sinoite (Si2N2O), Al_Si–H_i pair, lowest-energy configuration for each charge state by HSEsol (remark: one charge would lose its carrier to a band; not checked against measurements) => transition level above valence band (+1/0) -0.01 eV, pressure coefficient of the transition level's height above the valence band (+1/0) 14 meV/GPa, pressure coefficient of the transition level's depth below the conduction band (+1/0) 45 meV/GPa
amorphous LaAlO3, one Ne atom, at one cell's bottleneck, in a ring of 1 Al, 3 La and 4 O atoms, centred 1.68 Å from the nearest atom of the undisturbed glass, closest contact Ne to O 2.40 Å by r2SCAN+rVV10 (remark: not checked against measurements; a learned potential made the glass; bonds of the glass change) => barrier to permeation (highest point of the easiest path through the glass, relative to the free gas) 1.55 eV, zero-point correction to the barrier to permeation 0.03 eV
fluorinated rutile SnO2(110) slab with 9.3 surface F per nm², reaction Sn* + 4 F* + 2 NMe3(g) → Sn vacancy + SnF4(NMe3)2(g) at a top Sn atom (originally bonded to 5 O and 1 F), cell area 1.29 nm² by rev-vdW-DF2//r2SCAN+rVV10 (remark: not checked against measurements; sensitive to the slab's thickness) => overall reaction energy per atom removed 2.05 eV
amorphous GaZnO_x (Ga/Zn = 1/2), O atom (bonded to 2 Ga and 1 Zn; 3.74 Å from the defect) at interstitial H (charge -1; as a hydroxyl; nearest metals Zn at 2.5 Å, Ga at 2.5 Å, Zn at 2.6 Å, Ga at 2.7 Å and Zn at 2.8 Å) by r²SCAN (remark: not checked against measurements; a learned potential made the glass; it may ionize in a larger cell; metals trap two of the electrons, and in HSE06 such forms are almost never as stable as charge +1; without the cell's charged background, about 0.2 eV higher per unit of positive charge; with the core hole its sign may differ) => initial-state O 1s binding-energy shift (relative to its element's mean in the defect-free film) 0.25 eV, initial-state O 1s binding-energy shift (relative to the same atom without the defect) 0.03 eV
α-cristobalite SiO2(101) slab bearing 4.9 single silanols (≡Si-OH) per square nanometer of surface, band of the symmetric Si-C stretch of CH3 bonded to Si (mixed with the symmetric Si-O stretch of O bonded to two Si; one mode per cell) at the reacting site before the step O-SiMe3* + MoO2Cl2 → O-MoO2Cl* + SiMe3Cl (earlier: SiMe3(NMe2) binds at O-H and loses NMe2 as HNMe2), simulation cell of 1.6 nm² by GGA-PBEsol (remark: not checked against measurements; less sure, as it couples to atoms that were held; rough, from few k-points) => infrared intensity (per cell, summed over both in-plane directions) 1.7 km/mol
hexagonal La2O3 (P-3m1), Si on La's site next to interstitial O, charge +2, spin 1/2, about Cs symmetry, nucleus: O with 1 O at 1.32 Å and 2 La at 2.59 Å, part of the defect and with the most spin by DD-PBE0 on HSE06 geometries => isotropic ¹⁷O hyperfine coupling a -43.4 MHz, axial ¹⁷O hyperfine coupling b (A∥ = a + 2b) -97.5 MHz, quadrupole coupling eQVzz/h of ¹⁷O 16.4 MHz, net spin on the atom (in its Voronoi cell) 0.552 electrons
SiC (P6_3mc), B_i at the C core of the vacancy-type Frank partial, 4H polytype, b = 1/4[0001], ξ along ⟨11-20⟩, faulted (0001) plane, lowest-energy core among those searched, 12.3 Å line length per defect by r²SCAN (remark: this method missed its lab check in Si; the clean core has a lower form, which was corrected for; the core shifts or is rebuilt, so it depends on the defects' spacing) => binding energy to the dislocation (positive if they attract, Fermi level 0.57 eV above the valence band) 4.67 eV, binding energy to the dislocation (positive if they attract, Fermi level 1.74 eV above the valence band) 6.21 eV
Ge(100)-(2×1), with one SH and one H on each dimer, and every SH on the same side of the row, band of the bend of GeH bonded to three Ge (2 modes per cell) at the reacting site before the step S-H* + MoO2Cl2 → S-MoO2Cl* + HCl, 1.3 nm² cell by r2SCAN+rVV10 (remark: not checked against measurements) => infrared intensity (per cell, field normal to the surface) 0.1 km/mol
amorphous In-Ga-Zn-O (In:Ga:Zn = 2:1:2), O atom (neighbours In at 2.09 Å (which has 4 O), In at 2.12 Å (5 O), Zn at 2.17 Å (4 O), In at 2.18 Å (5 O); 2.32 Å from the defect) at an O vacancy (charge +2; the missing O was bonded to 2 In, 1 Ga and 1 Zn; nearest metals Ga at 2.1 Å, Zn at 2.4 Å, In at 2.4 Å, In at 2.7 Å and Ga at 3.0 Å), spectrum broadened by 1 eV, photon energies calibrated using the experimental ZnO peak by r2SCAN with half a core hole (remark: such values missed their lab check; a learned potential made the glass; includes a lasting rearrangement of the glass) => onset of the O K-edge absorption (where the cross-section reaches 0.25 Mb) 531.56 eV, centroid of the O K-edge absorption (over 528 to 548 eV) 538.38 eV, peak energy of the O K-edge absorption (1st of 4 peaks) 533.5 eV, peak energy of the O K-edge absorption (2nd of 4 peaks) 535.0 eV, peak energy of the O K-edge absorption (3rd of 4 peaks) 538.9 eV, peak energy of the O K-edge absorption (4th of 4 peaks) 542.4 eV
amorphous InZnO_x (In/Zn = 1/1), O atom (bonded to 1 In and 2 Zn; 2.91 Å from the defect) at interstitial H (charge +1; as a hydroxyl; nearest metals In at 2.6 Å, In at 2.7 Å, In at 2.8 Å, Zn at 3.0 Å and In at 3.1 Å) by r²SCAN (remark: not checked against measurements; a learned potential made the glass; without the cell's charged background, about 0.2 eV higher per unit of positive charge; with the core hole its sign may differ) => initial-state O 1s binding-energy shift (relative to its element's mean in the defect-free film) -0.41 eV, initial-state O 1s binding-energy shift (relative to the same atom without the defect) 0.03 eV
α-GaN, As_N–Zn_Ga pair, charge 0, spin 1/2, about Cs symmetry, nucleus: N with 3 Ga at 1.92 to 1.93 Å and 1 Zn at 1.96 Å, 3.25 Å from the atom with the most spin, mean of 2 alike by DD-PBE0 on HSE06 geometries => isotropic ¹⁴N hyperfine coupling a 7.11 MHz, axial ¹⁴N hyperfine coupling b (A∥ = a + 2b) 3.88 MHz, quadrupole coupling eQVzz/h of ¹⁴N -0.68 MHz, net spin on the atom (in its Voronoi cell) 0.072 electrons
amorphous GeS2, reaction Ge-S + HCl → Ge-Cl + H-S of one molecule with one Ge-S bond, at one 2.34 Å bond picked for a low transition state, with the attacked Ge bonded to 2 S, and the leaving S to 2 Ge at an angle of 83° to the bond by rev-vdW-DF2 on r2SCAN+rVV10 geometries (remark: not checked against measurements; a learned potential made the glass) => energy of the molecule beside the bond before it reacts (relative to the free gas and the empty glass) -0.10 eV
TiN (Fm-3m), copper atoms randomly occupying titanium lattice sites, 12.0 defects per 100 lattice sites, i.e. 24% of the Ti sublattice by GGA-PBEsol => typical distance from Cu to the nearest Cu 2.69 Å, typical distance from Cu to the nearest Ti 2.71 Å, typical distance from Cu to the nearest N 1.98 Å, typical distance from Ti to the nearest Ti 2.93 Å, typical distance from Ti to the nearest N 2.02 Å, typical distance from N to the nearest N 2.83 Å
reaction Si3H8* → SiH3SiHSiH3* + H* on Si-terminated MnP-type RhSi(011) (axes b < a < c) precovered with 4.4 PF3 per nm², A = 1.58 nm² by r2SCAN+rVV10//rev-vdW-DF2 (remark: the same calculation in rev-vdW-DF2 missed its lab check on clean surfaces' barriers; an adsorbed state may be short-lived) => reverse activation barrier from the separately adsorbed products 0.47 eV
initially bare Si(100), with buckled dimers (p(2×2)), after adding 10.2 Cl per nm², one impact of a neutral 35 eV Ar atom, incident along the normal, aimed at a point 0.1 Å from the middle of the widest gap between the top atoms, on a line that passes 0.29 Å from Cl 1.1 Å below the top and 0.60 Å from Si 3.0 Å below the top, slab at 0 K, depths below the host's highest atom, negative above it by r2SCAN molecular dynamics (remark: one trajectory, not a mean) => gain in potential energy (at 45.7 fs) 4.65 eV, gain in potential energy (at 68.7 fs) 14.99 eV, gain in potential energy (at 104.6 fs) 21.57 eV, gain in potential energy (at 142.7 fs) 21.13 eV, gain in potential energy (at 220.7 fs) 19.18 eV, gain in potential energy (at 259.5 fs) 17.31 eV
Mo((CH3)3CN)2Cl2 adsorbed on Mo(110) precovered with 14.3 Zn per nm², A = 1.75 nm² by r2SCAN+rVV10//rev-vdW-DF2 (remark: the same calculation in rev-vdW-DF2 missed its lab check on clean surfaces; an adsorbed state may be short-lived; it may split as it lands; the clean surface was searched harder than the layer) => change in adsorption energy from the clean surface (positive if weaker) 4.15 eV